At the HSE06 level, Ra₄ZrTi₂SnO₁₂ in No. 166 shows a magnetic moment per atom of 0.00 μB per atom.